DFT results

crystal	symmetry	case	functional	remark	result
SnGe4Si9	R3m	neutral Ge vacancy (next to 1 Ge and 3 Si), 42-atom cell	LDA	-	density of states N(E) averaged over approximately EF ± 0.4 eV 0.154 states/eV per atom
Sr4RuGaO8	Cmmm	neutral Sr vacancy (site 2 of 2), 28-atom cell, from the pure elements	r2SCAN	not the ground state	defect formation energy 8.1 eV
CrAs2	Cmc21	(110) surface, 8.8 Å film	PBEsol	doubtful	E_surf 1.5 J/m²
Mn₆N	C2/m, #12	-	PBEsol+DMFT	-	maximum PM-phase persistent d-shell moment 0.577 Bohr magnetons; max. d-shell μ_inst 2.153 Bohr magnetons
KNaLaNbO₅	P4/nmm, #129	(100) surface, 5.8 Å film	HSE06	-	IP 6.0 eV
KAuO2	Cmcm	(100) surface, 4.3 Å film	WC	-	E_vac − E_CBM 1.8 eV
Ti5Co6Cu	Immm	(001) surface, 18.1 Å film	HSE06	-	calculated band gap 0.0 eV
ThNI	-	Br-on-I substitution (Br_I) in a sheet, 12.5% Br	PBEsol	-	IP 5.9 eV
Zr2Sn2FeCo	P4212	-	r2SCAN	-	net magnetic moment μ 0.3 μB per atom
TiW3	R-3m	(0001) surface, 3.7 Å film	r2SCAN	-	calculated band gap 0.0 eV
Ba₂GaAl₄Si₃	P4̄m2, #115	neutral Ga-on-Si antisite defect (Ga_Si) (4-fold site), 40-atom cell	LDA	doubtful	density of states N(E) averaged over approximately EF ± 0.4 eV 0.336 states/eV per atom
CrP₄	-	thin film exposing the (001) face, about 11 Å thick, with As for the outermost P	PBEsol	-	vacuum work function 5.0 eV
GaSnTe	R-3m	-	vdW-DF-cx	doubtful: it includes the strain energy of another functional's geometry	E_f -0.1 eV/atom
MgZrPd2	P4/mmm	-	r2SCAN	-	density of states N(E) averaged over approximately EF ± 0.4 eV 0.681 states/eV per atom
In₃GaPAs₃	Cm, #8	(010) surface, 10.5 Å film	HSE06	-	IP 5.4 eV
Bi₂Sb₂STe₅	P2/m, #10	two-dimensional structure, 1 layer	PET-OMat-S+D3(BJ) (machine-learned potential)	-	cleavage energy Ecl 0.4 J/m²